GGA-PBEsol predicts that LiScZn4Ge4 (P4mm) has an enthalpy of formation of -0.14 eV/atom.
DFT-LDA gives Li2Y (Fd-3m) an enthalpy of formation of 0.12 eV/atom.
rigid-ion Morse (force field) predicts that cubic barium metastannate (Pm-3m) (under uniaxial strain of +1% in the [111] direction) has a strain energy per atom of 1.047 meV/atom and an applied uniaxial stress (σ > 0 for tension) of 2.389 GPa.
SCAN predicts that MnI2 (manganese diiodide) (C2/m) (under uniaxial strain of +0.8% in the [010] direction) has a largest single-site spin moment (m_max) of 4.454 Bohr magnetons. In the lab, unstrained MnI2 (trigonal, P-3m1) shows an ordered moment of 4.6 μB (for Mn, 1.3 K).
GGA-PBE gives PdPt3Si4 (Pm) (at the lattice parameters of PdNi3Si4) a calculated energy band gap of 0.00 eV.
GW (G0W0 from PBE) predicts that zinc-blende AlP (F-43m) (+1.6% biaxial strain in the (111) plane) has a calculated energy band gap of 2.25 eV. In the lab, unstrained AlP (F-43m) shows a band gap of 2.5 eV (300 K).
GGA-PBEsol gives a free-standing 2D crystal of CoCl2 (cobalt dichloride) (+3.6% in-plane biaxial strain) a largest single-site spin moment (m_max) of 2.538 Bohr magnetons.
GGA-PBEsol gives LaScO3 (lanthanum scandium oxide) (P3m1) (remark: without LO-TO splitting) a highest phonon wavenumber at q = 0 (without LO–TO splitting) of 576 1/cm.